Crystal & Method & BE of SO$_{2}$ [kJ mol⁻¹] & BE of CO$_{2}$ [kJ mol⁻¹] & Limiting pore diameter [angstrom] & Pore volume fraction [%] \\
\hline
Ni(aminopyrazine)[Pt(CN)4] at −1.5% strain & r²SCAN-D4 & 72.9 & 42.6 & 3.7 & 46.7 \\